First-principles data

Within MS-PBEl, trigonal Zn2LaBaSi2(11-20) [#164] (8.5 Å film) (remark: doubtful: it includes the strain energy of another functional's geometry) is found to have a specific surface energy of 0.97 J/m2. monoclinic SnRh5(010) [#12] (5.8 Å film) was studied in LDA, where its N(E) within ~0.2 eV of EF equals 1.703 states/eV per atom. Within HSE, rhombohedral Ru2Mo4NbTi(11-20) [#166] (6.6 Å film) is found to have a N(E) within ~0.2 eV of EF of 0.766 states/eV per atom. A neutral Au-on-Te antisite defect in AuLa<sub>2</sub>LiO<sub>2</sub>Te<sub>2</sub> [P-4m2] (32 atoms per supercell, pure elements as reference) was studied in vdW-DF-cx (remark: doubtful: it includes the strain energy of another functional's geometry), where its formation energy equals 2.07 eV. tetragonal BiUTe(100) [#129] (6.5 Å film) was studied in HSE, where its vacuum work function equals 4.30 eV. Within r²SCAN, a neutral Vac_{Mn} center in hexagonal manganese diboride (MnB2) [#191] (24-atom cell, Mn-rich) (remark: doubtful: it includes the strain energy of another functional's geometry) is found to have a formation energy of 1.39 eV. Cu4Ag2Al9 [C2] was studied in GGA-PBEsol, where its volume per atom equals 14.6 Å³/atom. Within HSE, a 2D form of VTeSe4 is found to have an electron affinity of 4.85 eV.